DFT results

At the DFT (r2SCAN) level, Ni3InGa2 (P6/mmm) shows a volume per atom of 14.8 Å³/atom.
According to r²SCAN+rVV10, CdGa4Sb4Se (R3m) has a modulus of elasticity in shear of 30 GPa and a Young's modulus of elasticity of 76 GPa.
At the Boltzmann equation in the hybrid HSE06 level, In4AsP3 (Amm2) shows an off-diagonal fraction κ_OD/κ_L at room temperature from phonon Boltzmann transport at the HSE06 level of 0.19 %, a κ_L anisotropy (max/min) at room temperature from the HSE06 phonon BTE of 1.15, a smallest principal value of the lattice thermal conductivity tensor at room temperature (HSE06) of 37.8 W/(m K), an average phonon broadening relative to mode frequency at room temperature from the BTE with the HSE06 hybrid functional of 0.59 % and a direction-averaged lattice thermal conductivity κ_lat at room temperature from the HSE06 phonon BTE of 40.43 W/(m K).
At the DFT (r2SCAN) level, Ga2SnTe (I-42d) (gap: own, wavelength: 589, thickness: 500) shows a calculated absorption onset relative to the band gap of 0.09 eV, a calculated Kane energy at the minimum direct band gap of 5.16 eV, a real part of the complex refractive index at 589 nm of 4.62 and a Δn(589 nm) of 0.009.
According to r²SCAN, quasi-harmonic to first order, Th2S3-type titanium(III) oxide (Pnma) has a direction-averaged linear expansion coefficient α_L(300 K) computed with the r2SCAN functional of 7.4 10⁻⁶/K, an average linear thermal expansion coefficient from 300 to 1000 K calculated with r2SCAN of 9.2 10⁻⁶/K, a r2SCAN-calculated mean Grüneisen constant at room temperature of 1.68 and an α_V B_T (300 K, r²SCAN) of 5.54 MPa/K. When Ti2O3 (R-3c) is measured, the linear thermal expansion coefficient is -5.8 10⁻⁶/K (along a, 283 to 333 K) and the Grüneisen parameter is 1.13.
According to Meep, on r²SCAN, Cu4AgSn (F-43m) has an extinction ratio of the wire grid at 248 nm of 19.3 dB and a WGP transmission T (λ = 248 nm) of 43 %.
According to r²SCAN+rVV10, La5Sb4Te (001) (Immm) has a vacuum work function of 2.87 eV.
According to DFT (r2SCAN), AsSe2 (C2) has a calculated Kane energy at the minimum direct band gap of 0.54 eV.
At the r²SCAN+rVV10 level, Sr5Bi3O (I4/mcm) shows a crystal density of 6.03 g cm⁻³, a formation energy with respect to competing phases of 16 meV atom⁻¹ and a cohesive energy (E_coh) of 3.81 eV/atom.
At the anisotropic Eliashberg theory in r²SCAN level, Er2Sc3S6 (C2/m) shows a r2SCAN superconducting critical temperature from the anisotropic Eliashberg equations of 0.4 K.
At the r²SCANh level, Rb6Si10O23 (Amm2) shows a static ε_r of 6.4.
At the r²SCAN+rVV10, for the best-conducting or the mean polarisation level, Y2BiO2 (I4/mmm) shows a first plasmon energy E_p (best-conducting or mean polarisation) of 2.32 eV.